DFT results

Task: estimate the r2SCAN result for substitutional Zr on the In site neighboring substitutional Ga on the In site in bixbyite indium sesquioxide (space group Ia-3, no. 206) (q = +1, In sites with In–O = 2.18 Å (×6) and In–O = 2.13–2.23 Å (×6), respectively) (remark: such values missed their lab check, which had only other elements).
Answer: initial-state In 3d binding-energy shift from the perfect crystal (one atom 2.8 Å from the defect's centre) 0.39 eV, initial-state In 3d binding-energy shift from the perfect crystal (one atom 3.8 Å from the defect's centre) 0.27 eV, initial-state In 3d binding-energy shift from the perfect crystal (one atom 3.9 Å from the defect's centre) 0.45 eV, initial-state In 3d binding-energy shift from the perfect crystal (one atom 4.5 Å from the defect's centre) 0.22 eV, initial-state In 3d binding-energy shift from the perfect crystal (one atom 4.6 Å from the defect's centre) 0.23 eV and initial-state In 3d binding-energy shift from the perfect crystal (one atom 5.3 Å from the defect's centre) 0.41 eV